Compound, Space group, Functional, Result
Co2B2O5, P-1, r2SCAN+U, per-axis rms displacement of Co atoms from equilibrium at 298 K 0.076 angstrom; per-axis rms displacement of B atoms from equilibrium at 298 K 0.075 angstrom; per-axis rms displacement of O atoms from equilibrium at 298 K 0.087 angstrom
YbOCl, R-3m, r2SCAN+rVV10, per-axis rms displacement of Yb atoms from equilibrium at 298 K 0.074 angstrom; per-axis rms displacement of O atoms from equilibrium at 298 K 0.081 angstrom; per-axis rms displacement of Cl atoms from equilibrium at 298 K 0.095 angstrom
BaCo2V2O8, I41/acd, r2SCAN+U, per-axis rms displacement of Ba atoms from equilibrium at 298 K 0.092 angstrom; per-axis rms displacement of Co atoms from equilibrium at 298 K 0.077 angstrom; per-axis rms displacement of V atoms from equilibrium at 298 K 0.070 angstrom; per-axis rms displacement of O atoms from equilibrium at 298 K 0.090 angstrom
Sm2O2CN2, P-3m1, DFT (r2SCAN), per-axis rms displacement of Sm atoms from equilibrium at 298 K 0.071 angstrom; per-axis rms displacement of C atoms from equilibrium at 298 K 0.087 angstrom; per-axis rms displacement of O atoms from equilibrium at 298 K 0.082 angstrom; per-axis rms displacement of N atoms from equilibrium at 298 K 0.103 angstrom